| Compound | Case | Functional | Remark | Result |
|---|---|---|---|---|
| substitutional vanadium at the Hf site in free-standing monolayer 1T-HfSe2 | - | dielectric-dependent range-separated hybrid r2SCAN | a shallow level, mostly set by the cell's size; depends on the cell's size; such values missed their lab check | (0/-) thermodynamic transition level above the valence band edge 0.54 eV; (0/-) thermodynamic transition level below the conduction band edge 1.51 eV; defect level ε(0/-1) with respect to the vacuum level -5.95 eV |
| gas-phase dissociative ionization e⁻ + ZnEtCl → ZnEt⁺ + Cl + 2 e⁻ | - | PBE0-D3(BJ)//ωB97X-D3(BJ) | not checked against measurements | thermochemical threshold E_th(0 K) 11.55 eV |
| gas-phase reaction cyclo[CH2CH2CH2CH2CH2CH2CHCH] → cyclo[CH2CH2CH2CH2CH2CHCHCH] + H | - | a collision-limit estimate on ωB97M(2)//PBE0-D3(BJ) with Lindemann falloff | not checked against measurements | log₁₀ k_ub (s⁻¹), upper bound at T = 300 °C and p(N2) = 100 Pa -15.4 |
| non-defect O atom near the interface of a-In3GaZn2O8 with an a-Al2O3 overlayer | 2.3 Å into the amorphous In3GaZn2O8 from interface 1, total charge +1, reaction: O-H → H on another O, sought towards the channel's middle | HSE06 | one path at one site in one model; an end point may not be fully relaxed; the reactants have a lower arrangement; not checked against measurements | E_TS − E_IS 0.12 eV; energy of the final state relative to the initial state -0.81 eV |
| gaseous ClO3 | name: chlorine trioxide | binary-encounter-Bethe (BEB) theory on Hartree-Fock orbitals with an ωB97M-V threshold | not checked against measurements | electron-impact TICS at 200 eV 5.19 Å²; electron-impact TICS at 500 eV 3.33 Å²; electron-impact TICS at 1000 eV 2.09 Å² |
| clean (111) surface of copper | reaction [C5H7O2]* + HfCpCl3 → Cl* + [C5H7O2]Hf(C5H5)Cl2* (HfCpCl3 = trichloro(cyclopentadienyl)hafnium) at a full inhibitor layer of acetylacetone (enol) (bound by Hacac → C5H7O2* + ½ H2; 2.7 per nm²), cell footprint 1.48 nm², gas pressure set to 10 Pa | transition-state theory on optB88-vdW//r2SCAN+rVV10 | not checked against measurements; a product has no bond to the surface, and might desorb; from a constrained structure, not a true saddle; the top may be a constrained point on the way into the layer; with estimated vibrations | lg(r_net / s⁻¹) per site, competing pathways excluded, T = 150 °C -1.5; lg(r_net / s⁻¹) per site, competing pathways excluded, T = 250 °C -1.6; lg(r_net / s⁻¹) per site, competing pathways excluded, T = 350 °C -1.6 |
| amorphous InGaZnO4 (cooled at 3 K/ps) | O atom (bonded to 1 In and 2 Ga; 2.73 Å from the defect) at an O vacancy (charge +2; the missing O was bonded to 3 In; nearest metals In at 2.2 Å, In at 2.3 Å, In at 2.4 Å, Zn at 2.8 Å and Ga at 3.4 Å) | r2SCAN | not checked against measurements; a learned potential made the glass; includes a lasting rearrangement of the glass; without the cell's charged background, about 0.2 eV higher per unit of positive charge; with the core hole its sign may differ | initial-state chemical shift of the O 1s binding energy from its mean in the defect-free film 0.52 eV; O 1s binding energy shift in the initial-state approximation, relative to the same atom without the defect -0.09 eV |
| bare WC(0001), ending in W | (dimethylamino)trimethylsilane adsorbed, 0.88 nm² cell | transition-state theory on optB88-vdW//r2SCAN+rVV10 | not checked against measurements; a lower, reacted state exists | k_B T² d ln k_des/dT for molecular desorption at 250 °C 1.14 eV; base-10 logarithm of the rate constant for desorption of the intact molecule in s⁻¹ at 150 °C 5.6; base-10 logarithm of the rate constant for desorption of the intact molecule in s⁻¹ at 250 °C 8.2; base-10 logarithm of the rate constant for desorption of the intact molecule in s⁻¹ at 350 °C 10.0; base-10 logarithm of the rate constant for desorption of the intact molecule in s⁻¹ at 450 °C 11.2 |
| gaseous Ga(C5Me5)Me2 | name: dimethyl(pentamethylcyclopentadienyl)gallium | binary-encounter-Bethe (BEB) theory on Hartree-Fock orbitals with an ωB97M-V threshold | not checked against measurements | maximum total EI cross section 33.3 Å²; peak position of the electron-impact ionization cross section 73 eV |
| amorphous HfO2 with 6.7×10¹⁴ OH/cm² | tetrakis(dimethylamido)hafnium adsorbed on a full inhibitor layer of 3-hexyne (bound by hexyne + H* → C6H11*; 2.5 per nm²), less one molecule per cell,, slab cell with a surface area of 1.19 nm² | transition-state theory on HSE06-D3(BJ)//r2SCAN+rVV10 | not checked against measurements; one patch of a glass that a learned potential made; with estimated vibrations | k_B T² d ln k_des/dT for molecular desorption at 250 °C 1.05 eV; base-10 logarithm of the rate constant for desorption of the intact molecule in s⁻¹ at 150 °C 6.6; base-10 logarithm of the rate constant for desorption of the intact molecule in s⁻¹ at 250 °C 9.0; base-10 logarithm of the rate constant for desorption of the intact molecule in s⁻¹ at 350 °C 10.6 |
| C2H6 adsorbed on Si-terminated HfSi(210) (axes b < c < a) | - | rev-vdW-DF2 | this method missed its lab check on binding energies | adsorption Gibbs free energy ΔG_ads(T, p) at T = 200 °C and p = 10 Pa, harmonic approximation 0.63 eV; adsorption Gibbs free energy ΔG_ads(T, p) at T = 300 °C and p = 10 Pa, harmonic approximation 0.84 eV; adsorption Gibbs free energy ΔG_ads(T, p) at T = 400 °C and p = 10 Pa, harmonic approximation 1.04 eV |
| isolated neutral H–Ti diatomic system | lowest electronic state found, unrestricted calculation | scalar-relativistic Hartree-Fock | unlike r2SCAN's | number of spin-up minus spin-down electrons with the atoms 0.5 Å apart 1; number of spin-up minus spin-down electrons with the atoms 0.6 Å apart 1; number of spin-up minus spin-down electrons with the atoms 0.9 Å apart 1; number of spin-up minus spin-down electrons with the atoms 1 Å apart 1; number of spin-up minus spin-down electrons with the atoms 1.1 Å apart 1 |